[PBE+D3(BJ)] monoclinic SbVSe4 (space group P2/m, monoclinic), 2D sheet, 2 monolayers (remark: doubtful: the cells may differ in a second way, such as a distortion that only some of them made, so their differences needn't come from the stated change): mean distance to the nearest neighbour = 2.515 Å, height between the outermost atoms = 8.819 Å, mean spacing of the layers = 5.688 Å
[rev-vdW-DF2] hexagonal MoSeTe (space group P63mc, hexagonal), 2D sheet, 3 monolayers: mean distance to the nearest neighbour = 2.612 Å, height between the outermost atoms = 17.13 Å, mean spacing of the layers = 6.817 Å
[GGA-PBE] Mg6S3Te2Se (space group P31m), (10-10) surface, 19.2 Å film: mean distance to the nearest neighbour = 2.511 Å, distance between the film's outermost nuclei = 18.12 Å, shortest distance between two atoms = 2.373 Å
[GGA-PBEsol] tetragonal Co2BaAs2(101) surface (space group I4/mmm, tetragonal), thickness t = 11.1 Å: mean distance to the nearest neighbour = 2.455 Å, distance between the film's outermost nuclei = 10.04 Å, shortest distance between two atoms = 2.207 Å
[r²SCAN] orthorhombic TaTiSi4(110) surface (space group F222, orthorhombic), thickness t = 4.1 Å: mean distance to the nearest neighbour = 2.496 Å, distance between the film's outermost nuclei = 2.320 Å, shortest distance between two atoms = 2.452 Å
[GGA-PBE] monoclinic Ti6CN5(100) surface (space group C2/m, monoclinic), thickness t = 9.0 Å: mean distance to the nearest neighbour = 2.059 Å, distance between the film's outermost nuclei = 7.472 Å, shortest distance between two atoms = 2.002 Å
[GGA-PBEsol] W, (110) film, about 13 Å thick, with Ru for the outermost W: mean distance to the nearest neighbour = 2.611 Å, height between the outermost atoms = 10.74 Å, distance from a replaced site to the nearest atom of the rest of the film = 2.552 Å
[GGA-PBEsol] anatase-type IrO2(001) surface, thickness t = 9.6 Å: mean distance to the nearest neighbour = 1.967 Å, distance between the film's outermost nuclei = 7.703 Å, shortest distance between two atoms = 1.957 Å
[GGA-PBE] rock-salt LuN(001) surface, thickness t = 9.5 Å: mean distance to the nearest neighbour = 2.292 Å, distance between the film's outermost nuclei = 7.003 Å, shortest distance between two atoms = 2.290 Å
[GGA-PBE] PbPt, (10-10)-oriented film, around 11 angstroms thick, outermost lead swapped out for antimony: mean distance to the nearest neighbour = 2.799 Å, height between the outermost atoms = 9.462 Å, distance from a replaced site to the nearest atom of the rest of the film = 2.787 Å
[r²SCAN] B3 BeS(110) surface, thickness t = 10.3 Å: mean distance to the nearest neighbour = 2.063 Å, distance between the film's outermost nuclei = 8.793 Å, shortest distance between two atoms = 2.019 Å
[GGA-PBEsol] orthorhombic Al2CuCo(100) surface (space group Pmn21, orthorhombic), thickness t = 4.1 Å: mean distance to the nearest neighbour = 2.385 Å, distance between the film's outermost nuclei = 2.514 Å, shortest distance between two atoms = 2.365 Å
[LDA] InGaZnO4 (space group R3m), (11-20) surface, 4.9 Å film: mean distance to the nearest neighbour = 1.918 Å, distance between the film's outermost nuclei = 3.498 Å, shortest distance between two atoms = 1.826 Å
[GGA-PBE] TaNbGa6 (space group C2/m), (010) surface, 7.7 Å film: mean distance to the nearest neighbour = 2.648 Å, distance between the film's outermost nuclei = 6.088 Å, shortest distance between two atoms = 2.618 Å
[GGA-PBE] MgO (space group Fm-3m), (110) surface, 16.5 Å film: mean distance to the nearest neighbour = 2.085 Å, distance between the film's outermost nuclei = 14.95 Å, shortest distance between two atoms = 2.019 Å
[GGA-PBEsol] TiWCP (space group R3m), (11-20) surface, 4.7 Å film: mean distance to the nearest neighbour = 2.179 Å, distance between the film's outermost nuclei = 3.670 Å, shortest distance between two atoms = 2.048 Å
[GGA-PBEsol] NbSiAs, (100) film, about 10 Å thick, with Ga for the outermost As: mean distance to the nearest neighbour = 2.570 Å, height between the outermost atoms = 8.754 Å, distance from a replaced site to the nearest atom of the rest of the film = 2.723 Å
[GGA-PBE] Ru2Ni2SiGe (space group P3m1), (11-20) surface, 8.2 Å film: mean distance to the nearest neighbour = 2.435 Å, distance between the film's outermost nuclei = 6.625 Å, shortest distance between two atoms = 2.344 Å
[GGA-PBEsol] trigonal Ru9Nb2Ta(0001) surface (space group P-3m1, trigonal), thickness t = 6.7 Å: mean distance to the nearest neighbour = 2.650 Å, distance between the film's outermost nuclei = 4.312 Å, shortest distance between two atoms = 2.630 Å
[r2SCAN+D3(BJ)] tetragonal CdTeMoO6 (space group P-421m, tetragonal), 2D sheet, layer number N = 1: mean distance to the nearest neighbour = 1.863 Å, height between the outermost atoms = 7.808 Å, lattice constant a = 5.259 Å
[GGA-PBE] tetragonal Au4Cr(110) surface (space group I4/m, tetragonal), thickness t = 9.2 Å: mean distance to the nearest neighbour = 2.819 Å, distance between the film's outermost nuclei = 8.064 Å, shortest distance between two atoms = 2.775 Å
[GGA-PBEsol] orthorhombic BAl2As2Sb(100) surface (space group Imm2, orthorhombic), thickness t = 7.8 Å: mean distance to the nearest neighbour = 2.227 Å, distance between the film's outermost nuclei = 6.264 Å, shortest distance between two atoms = 2.027 Å
[r²SCAN] HfReSi (space group P-62m), (10-10) surface, 6.0 Å film: mean distance to the nearest neighbour = 2.546 Å, distance between the film's outermost nuclei = 4.528 Å, shortest distance between two atoms = 2.405 Å
[GGA-PBE] tetragonal HfCo2Si2(100) surface (space group I4/mmm, tetragonal), thickness t = 7.5 Å: mean distance to the nearest neighbour = 2.338 Å, distance between the film's outermost nuclei = 5.913 Å, shortest distance between two atoms = 2.200 Å
[r²SCAN] NiAs-type SnPt(10-10) surface (space group P63/mmc, hexagonal), thickness t = 14.3 Å: mean distance to the nearest neighbour = 2.714 Å, distance between the film's outermost nuclei = 12.78 Å, shortest distance between two atoms = 2.697 Å
[GGA-PBEsol] c-BN(110) surface, thickness t = 5.1 Å: mean distance to the nearest neighbour = 1.482 Å, distance between the film's outermost nuclei = 3.804 Å, shortest distance between two atoms = 1.455 Å
[GGA-PBEsol] WMo (space group Cmmm), (100) surface, 7.9 Å film: mean distance to the nearest neighbour = 2.641 Å, distance between the film's outermost nuclei = 6.018 Å, shortest distance between two atoms = 2.607 Å
[GGA-PBEsol] monoclinic Mg5S3Se2(010) surface (space group Cm, monoclinic), thickness t = 8.2 Å: mean distance to the nearest neighbour = 2.417 Å, distance between the film's outermost nuclei = 6.666 Å, shortest distance between two atoms = 2.364 Å
[GGA-PBE] trigonal CuAl2(0001) surface (space group P-3m1, trigonal), thickness t = 12.4 Å: mean distance to the nearest neighbour = 2.623 Å, distance between the film's outermost nuclei = 10.51 Å, shortest distance between two atoms = 2.601 Å
[GGA-PBEsol] trigonal Al2Co(11-20) surface (space group P-3m1, trigonal), thickness t = 4.1 Å: mean distance to the nearest neighbour = 2.377 Å, distance between the film's outermost nuclei = 2.925 Å, shortest distance between two atoms = 2.198 Å
[GGA-PBEsol] tetragonal Cu2LaGe2(100) surface (space group I4/mmm, tetragonal), thickness t = 6.3 Å: mean distance to the nearest neighbour = 2.551 Å, distance between the film's outermost nuclei = 4.486 Å, shortest distance between two atoms = 2.386 Å
[r²SCAN] wurtzite CdS(11-20) surface (space group P63mc, hexagonal), thickness t = 6.2 Å: mean distance to the nearest neighbour = 2.488 Å, distance between the film's outermost nuclei = 4.412 Å, shortest distance between two atoms = 2.457 Å